Q: What does r²SCAN+rVV10 give for the reaction O-Si(OEt)3* + N2H4 → O-Si(OEt)2(NHNH2)* + EtOH (co-reactant's ligand exchange; following O-H* + Si(OEt)4 → O-Si(OEt)3* + EtOH; the grafted Si is bonded to one O of the surface) on α-cristobalite SiO2(101) at a hydroxyl coverage of 4.9 nm⁻² (one OH per silanol Si) (1.63 nm² surface cell)?
A: The d_Si–N (newly formed bond, final state) is 1.73 Å and the d_H–O (newly formed bond, final state) is 0.98 Å.